crystal  space group  system  theory  unit-cell edge length a [Å]  cell parameter along the c axis [Å]  average distance from the dopant site to its 4 nearest neighbors [Å]  relative change in volume per atom [%]
ordered ZnSe0.375Te0.625  P3m1  Te-site Sb (SbTe) (site 5 of 5), 1-in-15 replacement  r²SCAN  4.190  27.72  2.576  -0.156
ordered InAs0.2Sb0.8  I-4  Sb-site Sn (SnSb), 1-in-12 replacement  r²SCAN  10.21  6.458  2.787  -0.582